Al [Fm-3m], randomly placed Cu atoms on Al sites, 25.0 per 100 lattice sites / GGA-PBEsol / minimum Cu–Cu nearest-neighbor distance 2.64 Å / d_min(Cu–Al) 2.51 Å / minimum Al–Al nearest-neighbor distance 2.60 Å
titanium(III) nitride [Fm-3m], Cu randomly substituted for Ti, 2.9 defects per 100 lattice sites, i.e. 6% of the Ti sublattice / GGA-PBEsol / minimum Cu–Cu nearest-neighbor distance 2.58 Å / d_min(Cu–Ti) 2.74 Å / d_min(Cu–N) 1.99 Å / minimum Ti–Ti nearest-neighbor distance 2.88 Å / d_min(Ti–N) 2.03 Å / minimum N–N nearest-neighbor distance 2.83 Å